First-principles data

GGA-PBEsol gives Mo_Fe in FeB (iron monoboride) [Cmcm, No. 63] (substitution level 1/12) a density of electronic states g(E) within roughly 0.4 eV on either side of the Fermi level of 0.742 states/eV per atom, a spin polarization around the Fermi energy of -38.41 %, a total spin magnetic moment of the cell of 14.9 Bohr magnetons and a maximum site-projected spin moment of 1.455 Bohr magnetons.